Computed values

When orthorhombic TiRuSi (titanium ruthenium silicide) (space group #62) (-4.5% biaxial strain parallel to (001)) is calculated with r2SCAN, the first-shell Ru bond distance (max.) is 2.427 angstrom and the strain along the (001) plane normal is 5.458 %.
We ran r2SCAN on monoclinic intermetallic Ru4Rh2NiAl7 (space group #12) (pressurized to 6 GPa) and found that its first-shell Ru bond distance (max.) is 2.966 angstrom and its volume change is -2.619 %.
When orthorhombic Eu2Co3RuSi4 (europium cobalt ruthenium silicide) (space group #21) ([010] axis strained uniaxially by +3%) is calculated with PBEsol, the first-shell Ru bond distance (max.) is 2.322 angstrom and the mean ε_trans is -0.659 %.
When monoclinic Tl2RuCl2Br4 (space group #12) (-0.75% biaxial strain parallel to (010)) is calculated with r2SCAN, the first-shell Ru bond distance (max.) is 2.510 angstrom and the strain along the (010) plane normal is 0.795 %.
When orthorhombic TiWRu3Co2Ni (space group #24) (pressurized to 2 GPa) is calculated with r2SCAN, the first-shell Ru bond distance (max.) is 2.683 angstrom and the volume change is -0.713 %.
When orthorhombic intermetallic Hf11Ru (space group #71) (-3.6% biaxial strain parallel to (010)) is calculated with r2SCAN, the first-shell Ru bond distance (max.) is 2.850 angstrom and the strain along the (010) plane normal is 5.330 %.
We ran r2SCAN on Ta6CrOsRu4 (space group Immm) (at 1.5 GPa) and found that its first-shell Ru bond distance (max.) is 3.205 angstrom and its volume change is -0.539 %.
When orthorhombic intermetallic IrRu5 (space group #65) is calculated with r2SCAN, the first-shell Ru bond distance (max.) is 2.694 angstrom.